Calculated properties

Within r²SCAN, strontium lanthanum silver sulfide (SrLaAgS3) (Pnma, no. 62) is found to have a volume of 24 Å³ per atom. Ag2ZnGeTe2Se2 (C2) was studied in r²SCAN+rVV10, where its energy of formation equals -0.2 eV per atom. Within r²SCAN+rVV10, Rb2GeTe5 (I4/mcm, no. 140) is found to have a net moment of 0.0 μB per atom. TaPd5 (Cmmm) was studied in r²SCAN, where its energy of formation equals -0.4 eV per atom. Within r²SCAN, a neutral N vacancy in La4Zn2N (Fd-3m) is found to have a change of the net moment by a vacancy of -0.52 μB. zirconium titanium antimonide (ZrTi3Sb2) (I4mm, no. 107) was studied in r²SCAN (remark: the magnetic order is undecided), where its net moment equals 0.0 μB per atom. TaFe (R-3m) was studied in r²SCAN, where its density equals 13.51 g/cm³, its energy above competing phases equals 1 meV/atom, its cohesive energy equals 6.40 eV/atom and its states at Fermi level equals 0.77 per eV per atom. Within r²SCAN, cesium niobium nitride (CsNbN2) (Pbca, no. 61) is found to have a density of 4.98 g/cm³, an energy above competing phases of -236 meV/atom and a cohesive energy of 5.18 eV/atom.